Calculated properties

## GeSi5 in P3m1, #156
DFT (PBEsol) results
remark: without LO-TO splitting
highest phonon wavenumber at q = 0 (without LO–TO splitting): 497 cm-1

## Rb2MgSnSe4 (rubidium magnesium tin selenide) in I-4, #82
PET-OMAD-S (machine-learned potential) results
formation energy: -0.95 eV/atom